Computed values

BaCdPF (P4/nmm) | PBEsol, with HSE06's band energies | electron mobility weighted by the density-of-states effective mass to the power 3/2: 22 cm²/(V s) | μe ∥ c in a uniaxial crystal: 26 cm²/(V s)
Cd₃BeS₄ (I-42m) | PBEsol, with HSE06's band energies | electron mobility weighted by the density-of-states effective mass to the power 3/2: 32 cm²/(V s) | hole weighted mobility μw (mobility × DOS mass^(3/2)): 36 cm²/(V s) | basal-plane hole mobility (tetragonal, trigonal or hexagonal crystal): 36 cm²/(V s) | μe ∥ c in a uniaxial crystal: 300 cm²/(V s) | ambipolar mobility μa: 65 cm²/(V s)
NaZnP (P4/nmm) | PBEsol, with HSE06's band energies | electron mobility weighted by the density-of-states effective mass to the power 3/2: 47 cm²/(V s) | μe ∥ c in a uniaxial crystal: 25 cm²/(V s) | CB valley factor: 2.1
RbNbO₃ (rubidium niobate) (P4mm) | PBEsol, with HSE06's band energies | electron mobility weighted by the density-of-states effective mass to the power 3/2: 54 cm²/(V s) | μe ∥ c in a uniaxial crystal: 0.0 cm²/(V s) | CB valley factor: 6.2
TbZnSbO (P4/nmm) | PBEsol, with HSE06's band energies | electron mobility weighted by the density-of-states effective mass to the power 3/2: 57 cm²/(V s) | μe ∥ c in a uniaxial crystal: 23 cm²/(V s)
tetragonal silver gallium sulfide | PBEsol, with HSE06's band energies | electron mobility weighted by the density-of-states effective mass to the power 3/2: 42 cm²/(V s) | c-axis electron mobility: 510 cm²/(V s)
TbHBr₂ (P6₃/mmc) | PBEsol, with HSE06's band energies | electron mobility weighted by the density-of-states effective mass to the power 3/2: 67 cm²/(V s) | c-axis electron mobility: 13 cm²/(V s)
defect chalcopyrite mercury gallium selenide | PBEsol, with HSE06's band energies | electron mobility weighted by the density-of-states effective mass to the power 3/2: 33 cm²/(V s) | c-axis electron mobility: 460 cm²/(V s)
ScInO3 (R-3) | PBEsol, with HSE06's band energies | electron mobility weighted by the density-of-states effective mass to the power 3/2: 49 cm²/(V s) | hole weighted mobility μw (mobility × DOS mass^(3/2)): 160 cm²/(V s) | basal-plane hole mobility (tetragonal, trigonal or hexagonal crystal): 7 cm²/(V s) | μe ∥ c in a uniaxial crystal: 170 cm²/(V s) | ambipolar mobility μa: 12.7 cm²/(V s)
BaSn₃O₄ (P-62c) | PBEsol, with HSE06's band energies | electron mobility weighted by the density-of-states effective mass to the power 3/2: 21 cm²/(V s) | μe ∥ c in a uniaxial crystal: 32 cm²/(V s)
MgZn3Te4 (I-42m) | PBEsol, with HSE06's band energies | electron mobility weighted by the density-of-states effective mass to the power 3/2: 42 cm²/(V s) | μe ∥ c in a uniaxial crystal: 810 cm²/(V s)
Hg₂CdZnS₄ (I-42m) | PBEsol, with HSE06's band energies | electron mobility weighted by the density-of-states effective mass to the power 3/2: 33 cm²/(V s) | μe ∥ c in a uniaxial crystal: 690 cm²/(V s)
2H-molybdenum disulfide | PBEsol, with HSE06's band energies | electron mobility weighted by the density-of-states effective mass to the power 3/2: 720 cm²/(V s) | hole weighted mobility μw (mobility × DOS mass^(3/2)): 190 cm²/(V s) | basal-plane hole mobility (tetragonal, trigonal or hexagonal crystal): 360 cm²/(V s) | μe ∥ c in a uniaxial crystal: 1 cm²/(V s) | ambipolar mobility μa: 240 cm²/(V s)
BaZnO₂ (barium zincate) (P3₁21) | PBEsol, with HSE06's band energies | electron mobility weighted by the density-of-states effective mass to the power 3/2: 16 cm²/(V s) | μe ∥ c in a uniaxial crystal: 73 cm²/(V s)
KSmS₂ (R-3m) | PBEsol, with HSE06's band energies | electron mobility weighted by the density-of-states effective mass to the power 3/2: 53 cm²/(V s) | μe ∥ c in a uniaxial crystal: 26 cm²/(V s)
Cu2InAlS4 (I-4) | PBEsol, with HSE06's band energies | electron mobility weighted by the density-of-states effective mass to the power 3/2: 61 cm²/(V s) | μe ∥ c in a uniaxial crystal: 490 cm²/(V s)
ErAl₃(BO₃)₄ (erbium aluminum borate) (R32) | PBEsol, with HSE06's band energies | electron mobility weighted by the density-of-states effective mass to the power 3/2: 29 cm²/(V s) | hole weighted mobility μw (mobility × DOS mass^(3/2)): 16 cm²/(V s) | basal-plane hole mobility (tetragonal, trigonal or hexagonal crystal): 0.0 cm²/(V s) | μe ∥ c in a uniaxial crystal: 6 cm²/(V s) | ambipolar mobility μa: 0.23 cm²/(V s)
NaSrP (P-62m) | PBEsol, with HSE06's band energies | electron mobility weighted by the density-of-states effective mass to the power 3/2: 21 cm²/(V s) | μe ∥ c in a uniaxial crystal: 260 cm²/(V s) | CB valley factor: 0.90
Ca₃SnTe₄ (P4/mmm) | PBEsol, with HSE06's band energies | electron mobility weighted by the density-of-states effective mass to the power 3/2: 42 cm²/(V s) | hole weighted mobility μw (mobility × DOS mass^(3/2)): 87 cm²/(V s) | basal-plane hole mobility (tetragonal, trigonal or hexagonal crystal): 380 cm²/(V s) | μe ∥ c in a uniaxial crystal: 14 cm²/(V s) | ambipolar mobility μa: 195.1 cm²/(V s)
Al₂S₃ (aluminum sulfide) (R-3c) | PBEsol, with HSE06's band energies | electron mobility weighted by the density-of-states effective mass to the power 3/2: 95 cm²/(V s) | μe ∥ c in a uniaxial crystal: 160 cm²/(V s)
chalcopyrite MgSnAs₂ | PBEsol, with HSE06's band energies | electron mobility weighted by the density-of-states effective mass to the power 3/2: 110 cm²/(V s) | c-axis electron mobility: 3600 cm²/(V s)